First-principles data

BeZnSe2 in Pmc21 by DFT-PBEsol => formation enthalpy -0.72 eV/atom
tetragonal RuNi<sub>4</sub>Al<sub>5</sub> in P4/m by DFT-PBEsol => formation enthalpy -0.68 eV/atom
tetragonal Cr<sub>2</sub>As in P4/nmm by DFT (LDA) (remark: doubtful: it includes the strain energy of another functional's geometry) => formation enthalpy -0.04 eV/atom
orthorhombic Pt<sub>6</sub>Ni<sub>5</sub>Si in Cmmm by DFT-r2SCAN => formation enthalpy -0.24 eV/atom
monoclinic NbVS<sub>5</sub> in P2<sub>1</sub>/m by DFT (LDA) (remark: doubtful: it includes the strain energy of another functional's geometry) => formation enthalpy -1.11 eV/atom
laurionite-type HPbOI by SevenNet-0 (machine-learned potential) => formation enthalpy -1.04 eV/atom
tetragonal Cs<sub>2</sub>Cd<sub>2</sub>Br<sub>5</sub>Cl in I4/mmm by PET-OMAD-S (machine-learned potential) => formation enthalpy -1.39 eV/atom
monoclinic ZrVTe<sub>4</sub> in P2/m, 2D slab, 1 layer by rVV10 => formation enthalpy -0.39 eV/atom
tetragonal TaWB in P4/mbm by BEEF-vdW (remark: doubtful: it includes the strain energy of another functional's geometry) => formation enthalpy -0.44 eV/atom
orthorhombic Ni<sub>10</sub>InSn<sub>5</sub> in Immm by DFT-r2SCAN => formation enthalpy -0.06 eV/atom
monoclinic ZrSnS<sub>2</sub>Se<sub>2</sub> in C2/m, 2D slab, 1 layer by r²SCAN+D3(BJ) => formation enthalpy -1.00 eV/atom
orthorhombic Cu<sub>2</sub>GeSSe<sub>2</sub> in Imm2 by DFT-PBEsol => formation enthalpy -0.26 eV/atom
cubic RuCuZn<sub>2</sub> in Fm-3m by DFT-HSE06 (remark: doubtful: it includes the strain energy of another functional's geometry) => formation enthalpy -0.06 eV/atom
cubic VCrFe<sub>2</sub> in F-43m by SevenNet-0 (machine-learned potential) => formation enthalpy -0.05 eV/atom
trigonal ordered AlAs<sub>0.5</sub>Sb<sub>0.5</sub> in P3m1 by PET-OMat-S+D3(BJ) (machine-learned potential) => formation enthalpy -0.19 eV/atom
monoclinic Li<sub>2</sub>SnS<sub>3</sub> in Cc by SevenNet-0 (machine-learned potential) => formation enthalpy -0.91 eV/atom